DFT results

InZr$_{4}$N (space group P2/m), neutral vacancy on the N sublattice (VN), calculated in a cell of 24 atoms by DFT-HSE06 -> average DOS within approximately ±0.4 eV of the Fermi level 0.586 states/eV per atom
(100) BiBaLi surface (space group P4/nmm), thickness t = 7.5 Å by HISS -> ionization potential (IP) 3.4 eV
Zr$_{3}$HfO$_{8}$ (space group Cm), neutral vacancy on the Zr sublattice (VZr) (site 1 of 3), calculated in a cell of 36 atoms by DFT-PBEsol -> calculated max. energy gap near E$_{F}$ 3.134 eV, calculated ε(lowest unoccupied) − ε(highest occupied) 0.000 eV
(101) Ti$_{2}$HfSi$_{2}$ surface (space group P4/mbm), thickness t = 6.0 Å by DFT-r2SCAN -> work function Φ 3.6 eV